r²SCAN run on Sc2InN3 [P-3m1, No. 164], Pb substitutional on In (Pb_In), biaxially strained by +3% in the (0001) plane ({111} in cubic notation), substituted fraction 1/4 finished: ΔE_sub = 2.81 eV
PBE+D3(BJ) run on trigonal selenium [P3_121, No. 152], substitutional Sb dopant (Sb_Se), site fraction 1/27 finished: ΔE_sub = 0.03 eV
PET-OMat-S+D3(BJ) (machine-learned potential) run on Pb2ScTaO6 [Amm2], Al substituting for Pb, 1 in 6 finished: ΔE_sub = -0.52 eV
GGA-PBE run on Zr4Pd2O [Fd-3m, No. 227], N substitutional on O (N_O), site fraction 1/4 (remark: doubtful: it includes the strain energy of another functional's geometry) finished: ΔE_sub = 1.41 eV
GGA-PBE run on ordered Si0.5Ge0.4Sn0.1 [Imm2, No. 44], C substitutional on Ge (C_Ge) (next to 4 Ge), site fraction 1/20 finished: ΔE_sub = 2.11 eV
MACE-MPA-0 (machine-learned potential) run on fluorite-type lead(II) fluoride, Sb substitutional on Pb (Sb_Pb), site fraction 1/8 finished: ΔE_sub = 1.66 eV
PET-OMAD-S (machine-learned potential) run on Al3As2Sb [Cm], Be substituting for Al (next to 3 As and 1 Sb), 1 in 15 finished: ΔE_sub = 0.76 eV
GGA-PBE run on AuCuSb2 [P-3m1, No. 164], Co substitutional on Cu (Co_Cu), site fraction 1/9 (remark: doubtful: it includes the strain energy of another functional's geometry) finished: ΔE_sub = -0.02 eV
r2SCAN+SOC run on Si4C3Ge [Amm2, No. 38], Sb substitutional on Ge (Sb_Ge), site fraction 1/4 (remark: doubtful: it includes the strain energy of another functional's geometry) finished: ΔE_sub = 2.02 eV
GGA-PBEsol run on ordered In0.5Ga0.5Sb0.5As0.5 [R3m, No. 160], Sn substitutional on In (Sn_In), site fraction 1/7 (remark: doubtful) finished: ΔE_sub = 0.35 eV
PET-OMat-S (machine-learned potential) run on ScSbSeTe2, Pb substitutional on Sb (Pb_Sb) in a sheet, site fraction 1/7 finished: ΔE_sub = -0.91 eV
GGA-PBEsol run on pyrite-type SiAs2 [Pa-3], Te substituting for As, 1 in 16 finished: ΔE_sub = 0.54 eV